When TiGa3 (I4/mmm) is calculated with DFT-r2SCAN, the resistivity at 300 K is 12.9 μΩ cm.
When HfSb (Cmcm) is calculated with DFT-r2SCAN, the width of the hyperbolic range of photon energy is 0.00 eV, the chroma C* is 2, the lightness L* is 75, the redness a* is 1, the yellowness b* is 2 and the least plasma energy over polarisations is 2.20 eV.
We ran DFT-r2SCAN on YZnSn (P63/mmc, #194) and found that its density is 6.53 g/cm³, its energy above competing phases is -63 meV/atom, its cohesive energy is 3.64 eV/atom and its states at Fermi level is 0.15 per eV per atom.
We ran r2SCAN+D4 on Ge2Te3I4 (C2/m) and found that its net magnetic moment is 0.00 μB per atom.
We ran r2SCAN+rVV10 on TlVOF4 (C2, #5) and found that its volume is 14.9 Å³ per atom.
When CaCuO3 (Pm-3m) is calculated with DFT-r2SCAN, the spin polarisation of the current, negative for the minority spin is -6 %, the lowest plasma frequency of any direction is 5.01 eV, the highest plasma frequency of any direction is 5.01 eV, the resistivity times mean free path is 10.3 10⁻¹⁶ Ω m², the resistivity times mean free path, along the best axis is 10.3 10⁻¹⁶ Ω m² and the resistivity times mean free path, along the worst axis is 10.3 10⁻¹⁶ Ω m².
When Li2PdGa (F-43m, #216) is calculated with DFT-r2SCAN, the volume is 13.8 Å³ per atom.
When Li3Sr2Al (P63/mmc, #194) is calculated with DFT-PBE, the formation energy is -0.07 eV per atom.
We ran r2SCAN, for the best-conducting or the mean polarisation on ZrNbS6 (Pm, #6) (wavelength: 633, thickness: 10) and found that its energy of the lowest plasmon for the best-conducting or the mean polarisation is 1.08 eV.
We ran r2SCAN+rVV10 on Rb2MgBr4 (I4/mmm, #139) and found that its density is 3.66 g/cm³, its energy above competing phases is 8 meV/atom and its cohesive energy is 3.23 eV/atom.
When ThSe (Fm-3m, #225) is calculated with r2SCAN+rVV10, from the optical spectrum, the plasma energy of the free electrons is 5.47 eV.
We ran DFT-HSE06 on In5As3S3 (Pmm2, #25) and found that its net magnetic moment is 0.00 μB per atom.
When YBr3 (P63/m, #176) is calculated with DFT-r2SCAN, the electronic permittivity by r2SCAN is 3.96.
We ran r2SCAN, for the best-conducting or the mean polarisation on Nb3Mo4Pd (Im-3m) (wavelength: 633, thickness: 10) and found that its energy of the lowest plasmon for the best-conducting or the mean polarisation is 10.89 eV.
We ran linear response in PBEsol on BaRhIrAs2 (I-4m2, #119) and found that its electron-phonon coupling λ is 0.53.
We ran DFT-r2SCAN on SrPd3As (P4mm, #99) and found that its volume is 19.9 Å³ per atom.